rock-salt magnesium oxide, pair made of sodium substituting for magnesium and nitrogen substituting for oxygen, charge 0, spin 1, about C2v symmetry, nucleus: O with 6 Mg at 2.09 to 2.15 Å, 2.92 Å from the atom with the most spin, mean of 2 alike by DFT-HSE06 => isotropic ¹⁷O hyperfine constant A_iso -4.31 MHz, ¹⁷O dipolar hyperfine coupling T (A∥ = a_iso + 2T) -4.74 MHz, oxygen-17 quadrupole coupling constant (QCC) -1.08 MHz, nuclear quadrupole coupling asymmetry η 0.52, local spin population from Voronoi analysis 0.051 electrons, spin-up minus spin-down s occupation in the atom's PAW sphere 0.002 electrons
monoclinic zirconia, zinc substituting for zirconium, charge -1, spin 1/2, about C1 symmetry, nucleus: O with 2 Zr at 2.08 to 2.13 Å and 1 O at 2.39 Å, with the most spin by DD-PBE0 on HSE06 geometries (remark: this charge is never the stable one) => isotropic ¹⁷O hyperfine constant A_iso -39.0 MHz, ¹⁷O dipolar hyperfine coupling T (A∥ = a_iso + 2T) -113 MHz, oxygen-17 quadrupole coupling constant (QCC) -13.0 MHz, local spin population from Voronoi analysis 0.740 electrons
monoclinic HfO2 (space group P21/c), Hg on Hf's site, charge -1, spin 1/2, about C1 symmetry, nucleus: O with 2 Hf at 2.06 to 2.08 Å and 1 Hg at 2.21 Å, with the most spin by DFT-HSE06 => isotropic ¹⁷O hyperfine constant A_iso -51.0 MHz, ¹⁷O dipolar hyperfine coupling T (A∥ = a_iso + 2T) -60.8 MHz, oxygen-17 quadrupole coupling constant (QCC) -8.03 MHz, nuclear quadrupole coupling asymmetry η 0.39, local spin population from Voronoi analysis 0.371 electrons, spin-up minus spin-down s occupation in the atom's PAW sphere 0.009 electrons
beta-Ga2O3 (space group C2/m), Li on Ga's site next to a vacancy of O, charge +2, spin 1, on the Ga site with 4 O at a mean 1.84 Å and the O site with 3 Ga at a mean 1.91 Å, about Cs symmetry, nucleus: O with 1 Li at 1.84 Å and 2 Ga at 1.89 to 2.02 Å, with the most spin, mean of 2 alike by r2SCAN on HSE06 geometries (remark: in a test radical the isotropic part was over 25% off the all-electron value) => isotropic ¹⁷O hyperfine constant A_iso -48.8 MHz, ¹⁷O dipolar hyperfine coupling T (A∥ = a_iso + 2T) -56.0 MHz
alpha-quartz silica (space group P3221), pair made of copper at an interstitial site and hafnium substituting for silicon, charge 0, spin 1/2, about C1 symmetry, nucleus: O with 1 Si at 1.59 Å and 1 Hf at 1.93 Å, 4.04 Å from the atom with the most spin by DFT-HSE06 (remark: this charge is never the stable one) => isotropic ¹⁷O hyperfine constant A_iso -16.9 MHz, ¹⁷O dipolar hyperfine coupling T (A∥ = a_iso + 2T) -0.91 MHz, oxygen-17 quadrupole coupling constant (QCC) -2.82 MHz, nuclear quadrupole coupling asymmetry η 0.21, local spin population from Voronoi analysis 0.008 electrons, spin-up minus spin-down s occupation in the atom's PAW sphere 0.002 electrons
tetragonal strontium titanate, rhodium substituting for titanium, charge +1, spin 1, about C1 symmetry, nucleus: O with 1 Ti at 1.92 Å, 1 Rh at 1.99 Å and 2 Sr at 2.71 Å, 1.99 Å from the atom with the most spin by PBEsol on HSE06 geometries (remark: some of the distortion may be the host's own) => isotropic ¹⁷O hyperfine constant A_iso -0.05 MHz, ¹⁷O dipolar hyperfine coupling T (A∥ = a_iso + 2T) -2.31 MHz, oxygen-17 quadrupole coupling constant (QCC) -4.84 MHz, local spin population from Voronoi analysis 0.027 electrons
alpha-alumina (space group R-3c), pair made of fluorine substituting for oxygen and calcium substituting for aluminum, charge +1, spin 1/2, about C1 symmetry, nucleus: O with 3 Al at 1.86 to 1.95 Å, 1 O at 2.12 Å and 1 Ca at 2.13 Å, 2.12 Å from the atom with the most spin by DFT-HSE06 => isotropic ¹⁷O hyperfine constant A_iso -69.7 MHz, ¹⁷O dipolar hyperfine coupling T (A∥ = a_iso + 2T) -71.7 MHz, oxygen-17 quadrupole coupling constant (QCC) -6.63 MHz, nuclear quadrupole coupling asymmetry η 0.25, local spin population from Voronoi analysis 0.428 electrons, spin-up minus spin-down s occupation in the atom's PAW sphere 0.011 electrons
ordered Hf0.5Zr0.5O2 (space group Pc), pair made of a native oxygen interstitial and tantalum substituting for hafnium, polar orthorhombic phase, Hf and Zr in alternate (001) planes, charge -2, spin 1/2, about C1 symmetry, nucleus: O with 1 Ta at 2.00 Å, 1 Zr at 2.10 Å, 2 Hf at 2.13 to 2.76 Å and 1 O at 2.27 Å, part of the defect, 2.0 Å from the atom with the most spin by PBEsol on HSE06 geometries => isotropic ¹⁷O hyperfine constant A_iso 1.20 MHz, ¹⁷O dipolar hyperfine coupling T (A∥ = a_iso + 2T) -3.35 MHz, oxygen-17 quadrupole coupling constant (QCC) -1.88 MHz, local spin population from Voronoi analysis 0.032 electrons
hexagonal lanthanum oxide, pair made of a native oxygen interstitial and silicon substituting for lanthanum, charge 0, spin 1/2, about C1 symmetry, nucleus: O with 4 La at 2.31 to 2.54 Å, part of the defect, 5.75 Å from the atom with the most spin by DD-PBE0 on HSE06 geometries (remark: this charge is never the stable one) => isotropic ¹⁷O hyperfine constant A_iso 0.00 MHz, ¹⁷O dipolar hyperfine coupling T (A∥ = a_iso + 2T) -0.07 MHz, oxygen-17 quadrupole coupling constant (QCC) -1.20 MHz, local spin population from Voronoi analysis 0.000 electrons
anatase titanium dioxide (space group I41/amd), pair made of magnesium substituting for titanium and fluorine substituting for oxygen, charge 0, spin 1/2, about C2v symmetry, nucleus: O with 2 Ti at 2.07 Å and 1 Mg at 2.17 Å, with the most spin by DD-PBE0 on HSE06 geometries (remark: this charge is never the stable one) => isotropic ¹⁷O hyperfine constant A_iso -41.7 MHz, ¹⁷O dipolar hyperfine coupling T (A∥ = a_iso + 2T) -127 MHz, oxygen-17 quadrupole coupling constant (QCC) -14.3 MHz, local spin population from Voronoi analysis 0.861 electrons
bixbyite yttrium oxide, pair made of germanium substituting for yttrium and calcium substituting for yttrium, charge +2, spin 1, on the Y site with 6 O at a mean 2.28 Å and the Y site with 6 O at a mean 2.28 Å, about C1 symmetry, nucleus: O with 4 Y at 2.20 to 2.36 Å, 2.76 Å from the atom with the most spin by DFT-HSE06 => isotropic ¹⁷O hyperfine constant A_iso -6.69 MHz, ¹⁷O dipolar hyperfine coupling T (A∥ = a_iso + 2T) -5.64 MHz, oxygen-17 quadrupole coupling constant (QCC) 0.95 MHz, nuclear quadrupole coupling asymmetry η 0.74, local spin population from Voronoi analysis 0.064 electrons, spin-up minus spin-down s occupation in the atom's PAW sphere 0.002 electrons
rutile germanium dioxide, mercury substituting for germanium, charge -1, spin 1/2, about D2h symmetry, nucleus: O with 3 Ge at 1.87 to 1.90 Å, 4.46 Å from the atom with the most spin, mean of 8 alike by PBEsol on HSE06 geometries => isotropic ¹⁷O hyperfine constant A_iso -2.15 MHz, ¹⁷O dipolar hyperfine coupling T (A∥ = a_iso + 2T) -1.97 MHz, oxygen-17 quadrupole coupling constant (QCC) 7.79 MHz, local spin population from Voronoi analysis 0.011 electrons